Relaxed structures from a DFT study of these cases:
- an O vacancy with added F near the interface of Si4O5N2 on Si(001)
- an O vacancy near the interface of Si4O5N2 on Si(001)

They can include metastable forms and reference structures, such as a clean host or a free molecule. Learned potentials proposed many of the starting structures, and made any amorphous part.

A periodic cell (FH6N22O53Si154, net moment 1 μB), relaxed in HSE06:
236
Lattice="11.5491 0 0 0 11.5491 0 -0.5436 -0.5228 28.8671" pbc="T T T"
O 10.958 7.386 0.155
O 3.335 11.327 0.355
O 0.403 11.353 0.391
Si 9.356 3.893 0.607
O 5.189 6.082 0.615
Si 4.974 11.293 0.637
Si 10.318 11.442 0.552
Si 2.223 3.627 0.675
Si 4.609 7.591 0.661
Si 5.222 3.351 0.879
Si 9.521 7.503 1.008
Si 2.309 7.622 1.035
Si 1.878 11.377 1.148
Si 9.584 1.824 1.834
O 5.597 8.124 1.838
Si 9.572 9.611 2.001
Si 5.5 1.497 2.149
Si 5.504 5.304 2.066
Si 1.821 5.569 2.054
Si 1.864 1.866 2.23
Si 9.425 5.572 2.244
Si 5.565 9.705 2.305
Si 1.844 9.448 2.402
Si 7.601 1.743 3.274
Si 11.38 1.876 3.42
Si 7.428 5.636 3.432
Si 7.636 9.67 3.417
Si 3.674 5.591 3.527
Si 11.433 5.587 3.456
Si 11.363 9.469 3.536
Si 3.71 1.745 3.642
Si 3.715 9.58 3.753
Si 7.51 3.667 4.739
Si 7.513 7.628 4.725
Si 11.376 -0.086 4.791
Si 7.594 -0.045 4.831
Si 11.368 7.516 4.836
Si 3.712 3.704 4.923
Si 11.391 3.715 4.868
Si 3.711 7.531 4.894
Si 3.649 -0.087 5.058
Si 9.487 -0.104 6.198
Si 1.755 3.684 6.241
Si 5.654 3.674 6.22
Si 9.422 3.7 6.167
Si 1.745 7.537 6.2
Si 9.415 7.534 6.151
Si 5.652 7.555 6.198
Si 5.664 11.427 6.224
Si 1.673 11.433 6.257
Si 9.416 5.623 7.545
Si 1.705 9.473 7.539
Si 9.442 9.477 7.515
Si 1.72 1.775 7.61
Si 5.625 1.762 7.592
Si 9.453 1.789 7.573
Si 1.742 5.624 7.581
Si 5.647 5.621 7.558
Si 5.616 9.48 7.554
Si 3.673 1.729 8.911
Si 7.531 1.739 8.941
Si 3.692 5.616 8.913
Si 11.348 5.615 8.926
Si 3.643 9.477 8.866
Si 7.532 9.474 8.91
Si 11.351 9.469 8.903
Si 11.36 1.761 8.956
Si 7.528 5.612 8.952
Si 3.666 3.65 10.24
Si 3.643 7.576 10.248
Si -0.19 -0.184 10.308
Si 7.508 -0.182 10.318
Si -0.189 3.674 10.287
Si 7.505 3.656 10.269
Si -0.19 7.567 10.268
Si 7.515 7.562 10.278
Si 3.641 11.355 10.275
Si 1.757 3.619 11.617
Si 5.569 3.64 11.605
Si 9.42 3.607 11.604
Si 1.727 7.527 11.648
Si 5.561 7.626 11.602
Si 9.444 7.576 11.623
Si 1.744 -0.212 11.678
Si 5.541 -0.201 11.651
Si 9.438 -0.191 11.676
Si 5.494 5.644 12.814
Si 9.456 5.575 12.823
Si 1.731 5.542 12.939
Si 1.722 1.714 13.038
Si 5.522 1.716 12.994
Si 9.417 1.722 13.041
Si 1.769 9.421 13.078
Si 5.582 9.483 13.104
Si 9.418 9.457 13.071
Si 7.47 5.709 13.994
Si -0.237 5.373 14.221
Si 7.437 1.671 14.342
Si 3.661 5.615 14.287
Si -0.206 1.654 14.415
Si 3.637 1.754 14.423
Si -0.19 9.364 14.4
Si 3.676 9.406 14.522
Si 7.518 9.577 14.506
Si 7.287 3.799 15.246
Si -0.175 7.287 15.508
Si 7.452 7.47 15.533
Si 3.562 3.747 15.722
Si -0.224 -0.278 15.796
Si 3.681 -0.155 15.814
Si 11.245 3.546 15.809
Si 3.685 7.405 15.85
Si 7.555 -0.044 16.029
Si 9.012 3.749 16.721
Si 9.394 6.936 16.677
Si 5.578 4.375 16.753
Si 5.723 6.718 16.92
Si 1.637 6.798 16.906
Si 1.697 0.118 17.033
H 1.683 1.617 17.039
Si 1.655 4.292 17.053
Si 5.515 -0.089 17.316
Si 9.604 -0.068 17.427
N 9.229 5.309 17.39
O 8.231 2.644 17.736
O 1.355 7.757 18.214
O 5.297 10.07 18.217
O 5.993 3.882 18.296
N 9.614 7.545 18.279
O 9.304 10.156 18.307
N 5.576 1.283 18.442
O 1.918 3.614 18.535
O 6.213 6.856 18.484
O 10.172 0.988 18.578
Si 6.835 2.528 18.586
Si 9.622 5.956 18.906
Si 9.207 8.852 19.238
Si 1.78 -0.135 19.377
O 11.064 5.442 19.443
N 3.492 -0.167 19.646
O 3.391 8.6 19.562
Si 4.376 9.891 19.565
Si 1.791 8.287 19.669
Si 4.471 1.258 19.812
Si 7.057 6.997 19.863
N 7.656 8.627 19.918
N 0.983 1.395 19.96
Si 1.849 2.957 20.022
N 1.135 9.885 20.041
Si 10.816 1.182 20.077
O 7.342 2.291 20.094
N 8.443 5.909 20.122
O 10.233 8.853 20.507
N 3.41 2.458 20.584
O 1.35 7.02 20.659
O 7.503 -0.325 20.771
Si 0.4 5.655 20.791
O 5.353 9.686 20.834
O 10.099 2.36 20.932
O 1.239 4.224 20.938
H 6.084 6.765 20.933
O 10.598 -0.162 20.953
Si 6.965 9.717 21.024
Si -0.251 9.929 21.089
Si 6.996 1.157 21.222
N 5.317 1.125 21.347
Si 9.005 5.638 21.725
N 10.741 5.874 22.026
Si 3.853 1.604 22.106
H 2.874 0.516 22.24
O 8.635 4.136 22.196
Si 9.206 2.632 22.276
O 7.931 1.635 22.451
O 7.346 9.259 22.542
O 8.097 6.682 22.565
Si 7.26 7.837 23.308
O 5.677 7.456 23.376
O 4.018 2.132 23.645
O 10.103 2.455 23.595
Si 10.999 6.207 23.705
H 1.234 4.698 23.772
O 10.918 7.804 24.055
N 0.888 5.482 24.307
O 3.285 8.126 24.313
H 7.107 4.463 24.361
O 9.681 5.622 24.458
O 0.098 0.667 24.614
O 2.644 0.102 24.7
Si 4.759 7.559 24.699
N 7.877 7.823 24.909
Si 3.755 1.236 25.004
Si 10.499 1.747 24.98
N 0.943 9.598 25.102
N 7.163 5.026 25.196
Si 1.205 -0.275 25.312
Si 8.429 6.168 25.325
Si 10.974 8.84 25.309
O 4.663 6.089 25.406
O 9.854 9.994 25.439
O 5.102 0.485 25.465
Si 2.245 8.56 25.49
O 9.267 0.982 25.693
N 5.423 8.684 25.822
O 11.017 2.893 25.983
Si 1.375 5.618 25.963
Si 7.103 8.901 26.037
N 7.331 10.619 26.061
O 3.16 2.15 26.178
Si 5.803 5.226 26.208
O 1.808 7.158 26.158
Si 8.96 11.06 26.289
O 2.541 4.615 26.464
O 3.007 9.423 26.616
Si 6.023 0.007 26.72
O 10.919 7.996 26.688
F 1.132 0.095 26.847
N 5.177 3.775 26.873
N 8.918 6.242 26.945
N 0.035 5.338 27.012
Si 3.477 3.45 27.095
Si 4.493 9.164 27.17
O 6.57 1.359 27.432
Si -0.364 3.702 27.365
O 6.349 6.127 27.448
Si 10.505 6.607 27.418
O 7.503 8.455 27.552
N 5.125 10.604 27.885
O 9.273 11.016 27.878
Si 6.13 2.829 28.004
Si 7.687 6.878 27.958
O 0.772 2.938 28.206
O 4.386 7.965 28.233
O 9.928 3.649 28.345
H 1.257 7.324 28.539
O 7.471 3.532 28.556
N 3.229 3.094 28.784

A periodic cell (FH6N22O53Si154, charge -1), relaxed in HSE06:
236
Lattice="11.5491 0 0 0 11.5491 0 -0.5436 -0.5228 28.8671" pbc="T T T"
O 10.963 7.365 0.161
O 3.338 11.328 0.358
O 0.4 11.354 0.392
Si 10.315 11.442 0.548
Si 9.357 3.892 0.61
O 5.193 6.078 0.62
Si 4.978 11.288 0.63
Si 2.222 3.625 0.666
Si 4.615 7.587 0.664
Si 5.223 3.346 0.876
Si 9.522 7.497 0.999
Si 2.313 7.622 1.028
Si 1.877 11.377 1.144
Si 9.585 1.823 1.836
O 5.587 8.117 1.858
Si 1.821 5.569 2.048
Si 9.573 9.607 1.994
Si 5.501 1.493 2.146
Si 5.503 5.297 2.069
Si 1.863 1.867 2.226
Si 9.42 5.572 2.246
Si 5.563 9.704 2.305
Si 1.845 9.447 2.397
Si 7.601 1.743 3.274
Si 11.38 1.878 3.42
Si 7.426 5.636 3.435
Si 7.638 9.671 3.413
Si 3.671 5.591 3.526
Si 11.432 5.59 3.452
Si 11.363 9.47 3.53
Si 3.71 1.746 3.638
Si 3.712 9.584 3.752
Si 7.509 3.667 4.74
Si 7.511 7.63 4.724
Si 11.376 -0.086 4.789
Si 7.594 -0.045 4.829
Si 11.368 7.518 4.833
Si 3.71 3.704 4.922
Si 11.39 3.718 4.866
Si 3.71 7.534 4.892
Si 3.646 -0.083 5.057
Si 9.415 7.538 6.15
Si 9.486 -0.102 6.197
Si 1.753 3.687 6.24
Si 5.652 3.677 6.22
Si 9.422 3.703 6.167
Si 1.743 7.541 6.199
Si 5.649 7.559 6.196
Si 5.663 11.43 6.222
Si 1.671 -0.113 6.257
Si 9.415 5.627 7.544
Si 1.703 9.476 7.54
Si 9.44 9.481 7.515
Si 1.718 1.779 7.61
Si 5.623 1.765 7.592
Si 9.452 1.792 7.573
Si 1.741 5.628 7.58
Si 5.646 5.625 7.556
Si 5.613 9.484 7.554
Si 3.671 1.734 8.911
Si 7.529 1.743 8.941
Si 3.69 5.621 8.912
Si 11.347 5.62 8.925
Si 3.641 9.482 8.867
Si 7.53 9.479 8.911
Si 11.349 9.475 8.904
Si 11.358 1.766 8.957
Si 7.526 5.617 8.951
Si 3.663 3.656 10.239
Si 3.64 7.58 10.248
Si -0.192 -0.178 10.31
Si 7.505 -0.177 10.32
Si -0.191 3.679 10.288
Si 7.503 3.663 10.269
Si -0.193 7.572 10.269
Si 7.512 7.567 10.279
Si 3.639 11.361 10.277
Si 1.756 3.627 11.618
Si 5.566 3.648 11.605
Si 9.417 3.614 11.605
Si 1.726 7.532 11.648
Si 5.557 7.633 11.603
Si 9.442 7.583 11.624
Si 1.743 -0.205 11.681
Si 5.538 -0.194 11.654
Si 9.436 -0.185 11.678
Si 9.453 5.582 12.824
Si 5.488 5.651 12.816
Si 1.726 5.549 12.941
Si 1.72 1.723 13.04
Si 5.519 1.726 12.995
Si 9.414 1.73 13.043
Si 1.768 9.425 13.079
Si 5.578 9.489 13.108
Si 9.417 9.463 13.074
Si 7.466 5.717 13.994
Si -0.241 5.38 14.225
Si 7.433 1.678 14.345
Si 3.655 5.627 14.292
Si -0.207 1.657 14.417
Si 3.635 1.76 14.426
Si -0.189 9.371 14.401
Si 3.673 9.415 14.528
Si 7.514 9.589 14.507
Si 7.283 3.808 15.248
Si -0.176 7.293 15.509
Si 7.452 7.479 15.53
Si 3.553 3.757 15.722
Si -0.211 -0.272 15.794
Si 3.668 -0.145 15.819
Si 11.24 3.551 15.812
Si 3.678 7.413 15.861
Si 7.559 -0.036 16.031
Si 9.006 3.759 16.728
Si 9.392 6.952 16.684
Si 5.57 4.387 16.752
Si 5.726 6.733 16.923
Si 1.627 6.81 16.928
H 1.678 1.623 17.008
Si 1.694 0.124 17.059
Si 1.647 4.296 17.061
Si 5.51 -0.087 17.314
Si 9.617 -0.064 17.425
N 9.232 5.319 17.387
O 8.21 2.66 17.73
O 1.335 7.765 18.219
O 5.291 10.068 18.199
O 5.976 3.889 18.291
N 9.613 7.558 18.273
O 9.299 10.152 18.269
N 5.568 1.287 18.435
O 10.172 1.022 18.535
O 1.908 3.605 18.529
O 6.234 6.869 18.476
Si 6.819 2.535 18.587
Si 9.634 5.974 18.904
Si 9.28 8.881 19.268
Si 1.753 -0.18 19.417
O 11.069 5.444 19.437
O 3.387 8.586 19.531
N 3.488 -0.173 19.631
Si 4.362 9.88 19.551
Si 1.761 8.33 19.682
Si 4.455 1.247 19.806
Si 7.087 7.03 19.853
N 7.692 8.647 19.909
N 0.97 1.382 19.958
Si 1.825 2.935 20.019
Si 10.798 1.135 20.07
O 7.323 2.304 20.094
N 8.453 5.918 20.117
N 1.13 9.89 20.063
O 10.297 8.848 20.496
N 3.397 2.452 20.577
O 1.37 7.007 20.645
O 7.488 -0.314 20.765
Si 0.414 5.663 20.782
O 5.36 9.673 20.807
O 10.544 -0.206 20.872
O 10.091 2.349 20.911
O 1.233 4.216 20.93
H 6.108 6.8 20.919
Si 6.971 9.72 21.006
Si 6.985 1.163 21.22
N 5.306 1.125 21.344
Si -0.237 9.905 21.385
Si 9.017 5.635 21.715
N 10.75 5.863 22.026
Si 3.839 1.6 22.095
H 2.861 0.514 22.241
O 8.642 4.133 22.182
Si 9.209 2.624 22.252
O 7.918 1.646 22.448
O 7.33 9.256 22.534
O 8.104 6.669 22.571
Si 7.265 7.833 23.292
O 5.683 7.44 23.378
O 4.012 2.127 23.641
O 10.097 2.449 23.585
Si 11.004 6.176 23.704
H 1.255 4.675 23.764
O 10.925 7.747 24.125
N 0.892 5.445 24.307
O 3.291 8.121 24.322
H 7.114 4.455 24.362
O 9.681 5.582 24.452
O 0.104 0.678 24.631
O 2.651 0.088 24.703
Si 4.764 7.553 24.696
N 7.882 7.816 24.9
Si 3.755 1.227 24.994
Si 10.493 1.746 24.969
N 0.948 9.589 25.137
N 7.168 5.018 25.197
Si 1.205 -0.283 25.306
Si 8.439 6.16 25.309
Si 10.983 8.832 25.32
O 4.667 6.086 25.414
O 5.105 0.481 25.462
Si 2.248 8.551 25.496
O 9.856 9.981 25.457
O 9.264 0.978 25.69
N 5.433 8.677 25.821
O 10.992 2.895 25.984
Si 1.378 5.606 25.955
Si 7.114 8.894 26.025
N 7.333 10.614 26.059
O 3.17 2.14 26.178
Si 5.81 5.222 26.206
O 1.812 7.143 26.157
Si 8.964 11.057 26.284
O 2.545 4.607 26.469
O 3.016 9.397 26.633
Si 6.026 0.001 26.713
O 10.929 8.016 26.728
F 1.149 0.095 26.846
N 5.182 3.772 26.875
N 8.929 6.243 26.934
N 0.04 5.337 27.012
Si 3.482 3.442 27.089
Si 4.507 9.153 27.169
O 6.57 1.352 27.434
Si -0.37 3.703 27.359
Si 10.514 6.611 27.416
O 6.359 6.116 27.452
O 7.51 8.451 27.545
Si 7.698 6.875 27.944
N 5.131 10.599 27.885
O 9.264 11.027 27.881
Si 6.133 2.823 28
O 0.768 2.936 28.2
O 4.417 7.961 28.246
O 9.935 3.656 28.359
H 1.262 7.325 28.533
O 7.474 3.522 28.558
N 3.231 3.088 28.782
